Computed values

a vacant O site near the interface of (001)-oriented monoclinic HfO2 on amorphous SiO2 (0.7 Å into the monoclinic HfO2 from interface 1, total charge +1, reaction: H in the O vacancy → the vacancy + H on a nearby anion) was studied in HSE06 + transition-state theory with a kT/h prefactor (remark: one path at one site in one model; not checked against measurements), where its log₁₀ of the forward reaction rate (s⁻¹) including zero-point energy at 125 °C equals -31.6 and its log₁₀ of the forward reaction rate (s⁻¹) including zero-point energy at 400 °C equals -13.2.
oxygen vacancy near the a-Al2O3/a-SiO2 interface (1.2 Å into the amorphous Al2O3 from interface 1, total charge +2, reaction: H in the O vacancy + H on a nearby anion → the vacancy + H2) was studied in HISS + transition-state theory with a kT/h prefactor (remark: one path at one site in one model; more than one step, with one saddle converged; the reactants have a lower arrangement; not checked against measurements), where its log₁₀ of the forward reaction rate (s⁻¹) including zero-point energy at 125 °C equals 6.3 and its log₁₀ of the forward reaction rate (s⁻¹) including zero-point energy at 400 °C equals 9.3.